orthorhombic MnAl6; PBE; DOS within ~0.4 eV of EF 0.339 states/eV per atom